Computed values

- SrCu2Sn2 (#12): DFT-r2SCAN lowest optical phonon at the zone centre (negative if imaginary) 91.05 cm⁻¹
- KSbS2 (#164): DFT-r2SCAN lowest optical phonon at the zone centre (negative if imaginary) -31.11 cm⁻¹, mean electronic relative permittivity 7.896, long-wavelength refractive index (mean over directions) 2.810